DFT results

## Mg3RhPt2 (P-3m1, no. 164), neutral vacancy on the Rh sublattice (V_{Rh}), 48-atom cell, from the pure elements
r²SCAN+SOC results
remark: doubtful: it includes the strain energy of another functional's geometry
defect formation energy: 1.01 eV

## Mg2FeCo3 (R-3m, no. 166), neutral Co antisite on the Fe site (Co_{Fe}), 24-atom cell, from the pure elements
r2SCAN results
defect formation energy: -0.15 eV

## GaAlPSb (P2/m, no. 10), neutral Ga antisite on the P site (Ga_{P}), 32-atom cell, from the pure elements
r2SCAN results
defect formation energy: 0.88 eV

## EuHg (Pm-3m, no. 221), neutral vacancy on the Hg sublattice (V_{Hg}), 32-atom cell, Hg-rich
MACE-MPA-0 (machine-learned potential) results
defect formation energy: 1.36 eV

## Ti4CuGaN2 (P-6m2, no. 187), neutral Ga antisite on the N site (Ga_{N}), 32-atom cell, from the pure elements
PET-OMat-S (machine-learned potential) results
defect formation energy: 7.18 eV

## LuPdSn (P31m, no. 157), neutral native Lu interstitial (Lu_{i}), 27-atom cell, from the pure elements
rMS-RPBEl results
remark: doubtful: it includes the strain energy of another functional's geometry
defect formation energy: 4.48 eV

## AuAgSb (F-43m, no. 216), neutral C interstitial defect (C_{i}), 24-atom cell, from the pure elements
HSE06 results
remark: doubtful: it includes the strain energy of another functional's geometry
defect formation energy: 5.76 eV

## InGaAlP3 (Cc, no. 9), neutral vacancy on the Al sublattice (V_{Al}), 36-atom cell, from the pure elements
r2SCAN results
defect formation energy: 5.34 eV